First-principles data

La3NbO7 (lanthanum niobium oxide) in Cmcm by hybrid DFT (HSE06) => theoretical band gap 4.3 eV [measured: La3NbO7 (phase not stated): band gap 3.9 eV (powder)]
PdRu5Ge3 (palladium ruthenium germanide) in Amm2 by PBEsol+DMFT => theoretical band gap 0.0 eV
3R-LaCuO2, ε_biax = -0.8% in the (10-10) plane by DD-r2SCANH+SOC => theoretical band gap 4.4 eV
PbZrO3 (lead zirconium oxide) in Amm2, [001] axis strained uniaxially by +0.75% by DD-r2SCANH => theoretical band gap 4.3 eV
intermetallic RhNi7 in Fm-3m, ε_biax = -2.4% in the (001) plane by PBEsol+DMFT => theoretical band gap 0.0 eV
RbCuMnTe2 in I-4m2, -2.4% uniaxial strain along [001] by HSE12s => theoretical band gap 2.0 eV
intermetallic Ni5In2 in Cccm, ε_biax = +3% in the (001) plane by r2SCAN+rVV10 => theoretical band gap 0.0 eV
intermetallic MnNi7 in Cmmm by optPBE-vdW => theoretical band gap 0.0 eV